DFT results

Task: estimate the DFT (LDA) result for V5Ge (space group Cmmm).
Answer: density of states within about 0.2 eV of the Fermi energy 0.897 states/eV per atom

Task: estimate the DFT-r2SCAN result for TaTiMo$_{3}$ (space group #107).
Answer: density of states within about 0.2 eV of the Fermi energy 0.864 states/eV per atom, directionally averaged bare plasma frequency 6.515 eV, basal-plane Drude plasma energy ħω_p 7.036 eV, Drude plasma energy ħω_p along the c axis 5.325 eV, direction-averaged ρλ 7.062 10⁻¹⁶ Ω m² and ρ$_{0λ}$ within the basal plane 6.016 10⁻¹⁶ Ω m²

Q: What does DFT-r2SCAN give for Mg$_{2}$CoZn$_{2}$Cd (space group #12)?
A: The density of states within about 0.2 eV of the Fermi energy is 0.323 states/eV per atom, the degree of spin polarisation around E$_{F}$ is -35.52 % and the maximum atom-resolved spin moment is 1.569 μ_B.

Task: estimate the DFT-HSE06 result for Pd$_{5}$SnGe (space group #123).
Answer: density of states within about 0.2 eV of the Fermi energy 0.138 states/eV per atom

Q: What does DFT (LDA) give for TiAuB (space group #164)?
A: The density of states within about 0.2 eV of the Fermi energy is 0.437 states/eV per atom.

Task: estimate the MN15-L result for Pd$_{2}$CuAu (space group #123).
Answer: density of states within about 0.2 eV of the Fermi energy 0.491 states/eV per atom and average Fermi velocity 5.808 10⁵ m/s

Task: estimate the DFT-HSE06 result for Ta2Si (space group I4/mcm) (+1.2% biaxial strain in the (110) plane).
Answer: density of states within about 0.2 eV of the Fermi energy 0.388 states/eV per atom, energy relative to the unstrained structure 6.161 meV/atom and average in-plane normal stress (+ tensile, − compressive) 4.860 GPa

Q: What does DFT (LDA) give for ThSi2-type YSi2 (space group I41/amd) (+3% uniaxial strain along [100], other dimensions held)?
A: The density of states within about 0.2 eV of the Fermi energy is 0.450 states/eV per atom.

Q: What does DFT-r2SCAN give for Mn$_{2}$C (space group #140)?
A: The density of states within about 0.2 eV of the Fermi energy is 0.577 states/eV per atom, the degree of spin polarisation around E$_{F}$ is 16.93 % and the maximum atom-resolved spin moment is 2.650 μ_B.

Q: What does r2SCAN+rVV10 give for MoOBr$_{2}$I$_{2}$ (space group #12) (+1.5% biaxial strain in the (001) plane, other dimensions held)?
A: The density of states within about 0.2 eV of the Fermi energy is 0.237 states/eV per atom, the energy relative to the unstrained structure is 5.137 meV/atom and the average in-plane normal stress (+ tensile, − compressive) is 1.930 GPa.

Q: What does r2SCAN-L give for Ti$_{6}$O (space group #162) (+1.2% uniaxial strain along [0001])?
A: The density of states within about 0.2 eV of the Fermi energy is 0.764 states/eV per atom, the energy relative to the unstrained structure is 1.576 meV/atom and the uniaxial normal stress (compression negative) is 2.796 GPa.

Q: What does DFT-r2SCAN give for Zr$_{2}$TiAu (space group #123) (-0.8% biaxial strain in the (100) plane)?
A: The density of states within about 0.2 eV of the Fermi energy is 0.857 states/eV per atom, the average Fermi velocity is 2.684 10⁵ m/s, the energy relative to the unstrained structure is 1.543 meV/atom and the average in-plane normal stress (+ tensile, − compressive) is -1.493 GPa.